- bare TiN(100), reaction [C5H7N2]* + Ru(tmm)(CO)3 → [C5H7N2]Ru(tmm)(CO)2* + CO (Ru(tmm)(CO)3 = tricarbonyl(trimethylenemethane)ruthenium) at a full inhibitor layer of 1,3-dimethylimidazol-2-ylidene (bound by IMe → C5H7N2* + ½ H2; 3.4 per nm²), 1.78 nm² cell, gas at 10 Pa: transition-state theory on r2SCAN+rVV10 (remark: not checked against measurements; from a constrained structure, not a true saddle; its electronic state is in doubt; with estimated vibrations) log10 of the prefactor of the reaction from the adsorbed state in s⁻¹ (250 °C) 11.3, log10 of the rate constant of the reaction from the adsorbed state in s⁻¹ (250 °C) -27.1
- AlN(0001) with 0.75 ML NH2 and 0.25 ML NH3 on the surface Al atoms, after the reaction N-H* + MoO2Br2 → N-MoO2Br* + HBr, reaction MoO2Br* + H2 → MoHO2* + HBr, 10 Pa gas pressure, 1.00 nm² cell: transition-state theory on HSE06-D3(BJ)//r2SCAN+rVV10 (remark: not checked against measurements; an unconfirmed saddle; the polar slab has an unscreened field; the precursor's own reaction is doubtful; with estimated vibrations) Arrhenius activation energy of the reaction from the adsorbed state (250 °C) 1.43 eV, log10 of the rate constant of the reaction from the adsorbed state in s⁻¹ (250 °C) -2.2, log10 of the reaction probability per collision (250 °C) -14.8
- bare Cu(111) surface, reaction [C4H9S]* + SiH(NMe2)3 → NMe2* + [C4H9S]SiH(NMe2)2 (SiH(NMe2)3 = tris(dimethylamino)silane) at a full inhibitor layer of butanethiol (bound by BuSH → C4H9S* + ½ H2; 6.1 per nm²), less one molecule per cell,, in-plane cell area 1.48 nm²: r2SCAN+rVV10 (remark: not checked against measurements; from a constrained structure, not a true saddle) transition-state energy (relative to the separated reactants) 2.86 eV, activation barrier (from the adsorbed state) 3.36 eV
- Co(0001), with a full layer of H in fcc hollows, reaction Ru(tmm)(CO)3 → Ru(tmm)(CO)2* + CO* (Ru(tmm)(CO)3 = tricarbonyl(trimethylenemethane)ruthenium), 0.84 nm² cell: rev-vdW-DF2//r2SCAN+rVV10 (remark: not checked against measurements) reaction energy (from the separated reactants to the adsorbed products, with the surface annealed) 0.66 eV
- Si(100)-(2×1) surface with two Cl per dimer (one on each atom) versus an amorphous SiO2 surface with 4.1 OH sites per nm², initial uptake of tricarbonyl(trimethylenemethane)ruthenium with no inhibitor, P_prec = 10 Pa: transition-state theory on rev-vdW-DF2//r2SCAN+rVV10 (no better than guessing on published processes) (remark: this method missed its lab check on sticking probabilities; first steps on ideal surfaces, not a film's selectivity; one patch of a glass that a learned potential made; the reference surface relaxed to a lower form; the slab has a lower form; this approach missed its lab check on selectivity) log10 of the uptake rate on Cl-terminated Si over that on SiO2 (150 °C) -13.5
- chlorinated monoclinic HfO2(-111) slab with a terminal Cl density of 2.3 nm⁻² and a bridging Cl density of 6.9 nm⁻², reaction Ru(tmm)(CO)3 → Ru(tmm)(CO)2* + CO (Ru(tmm)(CO)3 = tricarbonyl(trimethylenemethane)ruthenium), in-plane cell area 1.31 nm²: optB88-vdW//r2SCAN+rVV10 (remark: r2SCAN+rVV10 missed its lab check on barriers; includes the strain of a crowded layer) activation barrier (from the adsorbed state) 1.78 eV, transition-state energy (relative to the separated reactants) 1.15 eV
- Mo(110) with a (2×1) overlayer of 0.5 ML O in threefold hollow sites, tricarbonyl(trimethylenemethane)ruthenium adsorbed, in-plane cell area 1.12 nm²: r2SCAN+rVV10 (remark: a lower, reacted state exists) change in the cell's dipole moment on adsorption (positive if its positive end points outward) 0.30 e Å, change in work function on adsorption -0.50 eV, zero-point correction to the adsorption energy -0.03 eV, harmonic entropy of adsorption (250 °C, 1 bar) -211 J/(mol K)
- Cu2O(100) with 5.6 bridging OH per nm² (a model of copper's native oxide), carrying the product of O-H* + RuCpEt(CO)2 → O-RuEt(CO)2* + CpH, reaction RuEt(CO)2* + H2 → RuH(CO)2* + C2H6, 10 Pa gas pressure, 1.43 nm² cell: transition-state theory on optB88-vdW//r2SCAN+rVV10 (remark: not checked against measurements; its electronic state is in doubt; the path was followed in a higher electronic state; the precursor's own reaction is doubtful) Arrhenius activation energy of desorption of the gaseous product (250 °C) 0.27 eV, log10 of the rate constant of desorption of the gaseous product in s⁻¹ (250 °C) 11.6
- amorphous Al2O3 with 7.2 OH per nm² after the reaction O-H* + Ru(EtCp)(NC4H4) → O-Ru(EtCp)* + pyrrole, reaction Ru(EtCp)* + H2 → RuH* + EtCpH, in-plane cell area 1.11 nm²: optB88-vdW//r2SCAN+rVV10 (remark: not checked against measurements; one patch of a glass that a learned potential made; the precursor's own reaction is doubtful; the reference surface relaxed to a lower form; the slab has a lower form) reaction energy (from the separated reactants to the separated products) 3.87 eV, reaction energy (from the separated reactants to the separated products, with the surface annealed) 3.25 eV
- bare Rh(111) surface, reaction Ru(EtCp)2 → C14H17Ru* + H* (by C-H scission; Ru(EtCp)2 = bis(ethylcyclopentadienyl)ruthenium), in-plane cell area 0.99 nm²: r2SCAN+rVV10 (remark: not checked against measurements; r2SCAN+rVV10's magnetism here may be an artefact) reaction energy (from the separated reactants to the adsorbed products, with the surface annealed) -3.07 eV
- (3 OH + 1 H2O) per 4 top Ga atoms on GaN(0001), inhibitor layer of aniline (bound by aniline + OH* → C6H6N* + H2O), in-plane cell area 1.05 nm²: r2SCAN+rVV10 (remark: this method missed its lab check on layers' densities and losses; sensitive to the site; some protons have moved; the slab has a lower form; this layer may not form) saturation coverage (until sites run out or further molecules gain over 0.5 eV less than the first) 2.9 molecules per nm²
- clean NiSi(010) facet (space group No. 62 in the Pnma setting, shortest lattice vector b), reaction Ru(EtCp)2 → C14H17Ru* + H* (by C-H scission; Ru(EtCp)2 = bis(ethylcyclopentadienyl)ruthenium) at a full inhibitor layer of aniline (bound by aniline → C6H6N* + H*; 2.7 per nm²), less one molecule per cell,, 10 Pa gas pressure, 1.13 nm² cell: transition-state theory on r2SCAN+rVV10 (remark: not checked against measurements; assumes that the H is carried off; crowded by its periodic images; the slab has a lower form; with estimated vibrations) log10 of the net rate per site in s⁻¹, ignoring competing reactions (150 °C) -2.7, log10 of the net rate per site in s⁻¹, ignoring competing reactions (250 °C) -2.3, log10 of the net rate per site in s⁻¹, ignoring competing reactions (350 °C) -2.2
- bare tetragonal W2N(001), β-Mo2N-type, reaction MoCl5 → MoCl3* + Cl* + Cl* (in which further bonds part too), in-plane cell area 1.46 nm²: RPBE//r2SCAN+rVV10 (remark: not checked against measurements; its electronic state is in doubt; other bonds change too; the slab has a lower form) reaction energy (from the separated reactants to the adsorbed products, with the surface annealed) -5.34 eV
- bare W(110) surface, reaction HfCl4 → HfCl3* + Cl* at a full inhibitor layer of octylphosphonic acid (bound by OctPO3H2 → PC8H18O3* + ½ H2; 5.4 per nm²), less one molecule per cell,, 10 Pa gas pressure, 1.48 nm² cell: transition-state theory on optB88-vdW//r2SCAN+rVV10 (remark: not checked against measurements; a structure isn't fully relaxed; an upper limit; from a constrained structure, not a true saddle; the final products' energy is unknown; the reference layer relaxed to a lower form; the top may be a constrained point on the way into the layer; the true top may be higher; with estimated vibrations) log10 of the net rate per site in s⁻¹, ignoring competing reactions (150 °C) -20.4, log10 of the net rate per site in s⁻¹, ignoring competing reactions (250 °C) -16.7, log10 of the net rate per site in s⁻¹, ignoring competing reactions (350 °C) -14.1
- β-Si3N4(0001) with Cl and NH coverages of 6.0 and 6.0 nm⁻², reaction Ru(dmbd)(CO)3 → Ru(dmbd)(CO)2* + CO (Ru(dmbd)(CO)3 = tricarbonyl(2,3-dimethylbutadiene)ruthenium), 10 Pa gas pressure, 1.50 nm² cell: transition-state theory on ωB97M-V//r2SCAN+rVV10 (remark: r2SCAN+rVV10 missed its lab check on sticking probabilities) Arrhenius activation energy of the reaction from the adsorbed state (250 °C) 1.52 eV, log10 of the rate constant of the reaction from the adsorbed state in s⁻¹ (250 °C) -1.0, log10 of the reverse rate constant in s⁻¹ (250 °C) 9.5, log10 of the reaction probability per collision (250 °C) -14.7
- clean NiAl(110) surface, reaction MoF6 → MoF5* + F*, in-plane cell area 0.92 nm²: RPBE//r2SCAN+rVV10 (remark: r2SCAN+rVV10 missed its lab check on barriers; a higher saddle may lie on the way; a lower path may exist; other bonds change too; the adsorbed molecule has a nearly broken bond) activation barrier (from the adsorbed state) 0.02 eV
- bare Ru(0001), reaction TiBr4 → TiBr4* (between the inhibitors) at a full inhibitor layer of butanethiol (bound by BuSH → C4H9S* + ½ H2; 5.7 per nm²), less one molecule per cell,, 1.57 nm² cell: rev-vdW-DF2//r2SCAN+rVV10 (remark: not checked against measurements; the adsorbed precursor is ionized, so this holds only at about one per cell; the inhibitors move aside, over an unknown barrier; the top may be a constrained point on the way into the layer) activation barrier (from the adsorbed state) 1.31 eV
- bare β-Mo2N(001), tetrakis(dimethylamido)hafnium adsorbed, 1.44 nm² cell: RPBE//r2SCAN+rVV10 (remark: not checked against measurements; its electronic state is in doubt; r2SCAN+rVV10's magnetism here may be an artefact; the slab has a lower form) molecular adsorption energy (negative if bound) -0.01 eV
- Si(110) covered by a monolayer of hydrogen (one atom bound to each uppermost Si), reaction Si-H* + MoCl5 → Si-Cl* + MoHCl4, in-plane cell area 1.25 nm²: HSE06-D3(BJ)//r2SCAN+rVV10 (remark: r2SCAN+rVV10 missed its lab check on barriers; its electronic state is in doubt) activation barrier (from the adsorbed state) 0.84 eV
- Si0.5Ge0.5(100) with OH on the Si end and H on the Ge end of each dimer, placed on alternate sides of the row, MoOCl4 adsorbed, in-plane cell area 1.22 nm²: rev-vdW-DF2//r2SCAN+rVV10 (remark: not checked against measurements; an electron probably moves on adsorption; one random arrangement of the alloy) molecular adsorption energy (negative if bound) -1.57 eV
- α-cristobalite SiO2(101) slab terminated by single silanols at a coverage of 4.9 nm⁻², bis(ethylbenzene)molybdenum adsorbed, in-plane cell area 1.63 nm²: transition-state theory on ωB97M-V//r2SCAN+rVV10 (remark: not checked against measurements) Arrhenius activation energy of molecular desorption (250 °C) 0.97 eV, log10 of the rate constant of molecular desorption in s⁻¹ (150 °C) 6.3, log10 of the rate constant of molecular desorption in s⁻¹ (250 °C) 8.5, log10 of the rate constant of molecular desorption in s⁻¹ (350 °C) 10.0, log10 of the rate constant of molecular desorption in s⁻¹ (450 °C) 11.1
- amorphous MoO3 with an OH density of 4.1 nm⁻², as a model of native Mo oxide, reaction O-H* + HfCl4 → O-HfCl3* + HCl at a full inhibitor layer of pyridine (bound by pyridine → C5H4N* + H*; 2.0 per nm²), in-plane cell area 1.46 nm²: r2SCAN+rVV10 (remark: not checked against measurements; one patch of a glass that a learned potential made) reaction energy (from the separated reactants to the separated products) -1.07 eV
- bare Pt(111) surface, reaction C6H9* + H2 → hexyne + H* at a full inhibitor layer of 3-hexyne (bound by hexyne → C6H9* + ½ H2; 3.0 per nm²), in-plane cell area 1.67 nm²: r2SCAN+rVV10 (remark: this method missed its lab check on layers' densities and losses) activation barrier (from the adsorbed state) 0.55 eV, transition-state energy (relative to the separated reactants) 0.49 eV, largest barrier from a minimum on the path itself 0.82 eV, reaction energy (from the separated reactants to the adsorbed products) -0.84 eV, reaction energy (from the separated reactants to the separated products) 1.59 eV, desorption energy of the gaseous product 2.43 eV
- wurtzite ZnO(0001) surface hydroxylated with 5.6 OH/nm² at bridging sites, reaction Ru(dmbd)(CO)3 → Ru(dmbd)(CO)2* + CO (Ru(dmbd)(CO)3 = tricarbonyl(2,3-dimethylbutadiene)ruthenium), 10 Pa gas pressure, 1.08 nm² cell: transition-state theory on optB88-vdW//r2SCAN+rVV10 (remark: r2SCAN+rVV10 missed its lab check on sticking probabilities; a lower, reacted state exists; the polar slab has an unscreened field) Arrhenius activation energy of the reaction from the adsorbed state (250 °C) 1.23 eV, log10 of the rate constant of the reaction from the adsorbed state in s⁻¹ (250 °C) 0.3, log10 of the reverse rate constant in s⁻¹ (250 °C) 8.4, log10 of the reaction probability per collision (250 °C) -10.3